Computed values

At the RPA@r2SCAN level, LiNa2PO4 in I-42m, #121 shows a heat of formation of -2.40 eV atom⁻¹.